fluorinated m-HfO2(001) with 7.6 bridging F/nm², O atom (bonded to C, and to Hf of the surface) of intact adsorbed CO2, surface coverage 0.95 nm⁻² by PBEsol ΔSCF on r2SCAN+rVV10 geometries (remark: its lab check passed, but had no case like this; one of several forms of this termination; the surface is metastable, as it has a lower form) → binding energy E_b of the oxygen 1s level with respect to the vacuum level of the surface without adsorbates (calibrated to one measured line) 540.98 eV, O 1s binding energy shift relative to the substrate peak 4.46 eV
bare Au(111), reaction Ti(NMe2)4 → Ti(NMe2)3* + NMe2* (dissociative adsorption), 1.16 nm² cell by r2SCAN+rVV10 → transition-state interatomic distance of the Ti–N bond broken in the reaction 3.07 Å, lower bound on ν_imag at the transition state 35 cm-1
beta-gallium(III) oxide [#12], Se_O defect, O site with Ga coordination number 3 and average bond distance 1.91 Å, supercell moment 1 μB for charge +1, 0 μB for charge 0 by HSE06 (remark: one charge is never the lowest (negative U); the host also self-traps holes; such energies were too low in their lab check) → vertical transition energy for radiative hole capture, initial charge state 0 0.51 eV, vertical photoionization energy for hole emission from charge state +1 2.56 eV
H-terminated Ge(110) (one H per surface Ge atom), etch step (*Ge)(*GeH)2Ge• + BCl3(g) → (*Ge)(*GeH)2GeCl + BCl2(g) (the dangling bond taking Cl from BCl3), 1.36 nm² supercell by HSE06-D3(BJ)//r2SCAN+rVV10 (remark: this method missed its lab check on barriers; semilocal DFT tends to lower or remove radicals' barriers; the product is barely a minimum) → E(TS) − E(adsorbed products) 0.01 eV
clean anatase TiO2 (101) surface, reaction Ti(NMe2)3* → Ti(NMe2)2* + NMe2* (further dissociation; following Ti(NMe2)4 → Ti(NMe2)3* + NMe2*; the grafted Ti is bonded to three O of the surface), 1.16 nm² surface cell by rev-vdW-DF2//r2SCAN+rVV10 (remark: not checked against measurements) → reaction energy ΔE 1.06 eV, reaction energy (to the product, at the best site found) 0.07 eV
amorphous Ga-Zn-O with Ga:Zn = 2:1, Ga atom (bonded to 4 O; 3.29 Å from the defect) at an O vacancy holding two H (charge +2; as one H on metal and a hydroxyl; the missing O was bonded to 2 Ga and 2 Zn; nearest metals Ga at 1.9 Å, Zn at 1.9 Å, Ga at 2.4 Å, Zn at 2.5 Å and Zn at 3.3 Å) by r2SCAN (remark: not checked against measurements; a learned potential made the glass; without the cell's charged background, about 0.2 eV higher per unit of positive charge; with the core hole its sign may differ) → ΔE_B(Ga 1s, initial state) with respect to the pristine-film Ga average 0.04 eV, initial-state contribution to the Ga 1s binding energy shift, referenced to the same atom with no defect present -0.19 eV
alpha-gallium nitride, F_N-Mn_Ga pair, charge +1, spin 5/2, about Cs symmetry, nucleus: Ga with 4 N at 1.92 to 1.96 Å, 3.08 Å from the atom with the most spin, mean of 2 alike by r2SCAN on HSE06 geometries (remark: the isotropic part lacks core polarization; in a test radical the isotropic part was over 25% off the all-electron value) → ⁶⁹Ga isotropic hyperfine coupling 7.45 MHz, Ga-69 dipolar hyperfine constant A_dip (A∥ = A_iso + 2A_dip) 0.67 MHz
polar o-HfO2 with 12.5% of the cations replaced by Y and 3.12% of the O sites left vacant as compensation, on a (111) polar-phase template at -2% epitaxial strain, in its own energetically favored orientation, one Hf28Y4O62 quasirandom configuration by PBEsol (remark: not checked against measurements) → energy above the polar Pca2_1 film -0.3 meV per formula unit